Ag3CrF7 (space group Cm), (001) surface, ending in F over 2 Ag by r²SCAN => electron work function 6.01 eV